DFT results

ordered In0.8Al0.2P in I-4, light: lamp, lifetime: 1, gap: HSE06, bands: semilocal by a photovoltaic cell's simulation (drift-diffusion, with HSE06's gap and AMSET on r2SCAN's bands) -> cell efficiency under the lamp 27.0 %, open-circuit voltage under the lamp 0.94 V, short-circuit current per watt under the lamp 358 mA/W, fill factor under the lamp 80 %
Mg2Ta7V2Be32C26 in R3m by r2SCAN -> largest atomic moment 0.61 μB, magnetisation 0.00 T, size of the spin polarisation at Fermi level 0.00 %, lead of parallel spins over the best other order -20 meV per magnetic atom
HfZrCo4Si2 in P4/mmm by r2SCAN -> volume 13.1 Å³/atom
Fe3Ni in P4/mmm by r2SCAN -> formation energy -0.04 eV/atom
LaYGa2O6 in C2/c by r2SCAN+rVV10 -> formation energy -3.03 eV/atom
rhodium monoboride (RhB) in I4_1md, (114) surface by r2SCAN -> surface energy 1.71 J/m2
Y2Co2Se5 in Immm by r2SCAN+rVV10 -> magnetic moment 0.00 μB/atom
CoPdZrO6 in P-1 by r2SCAN+U -> magnetic moment 0.00 μB/atom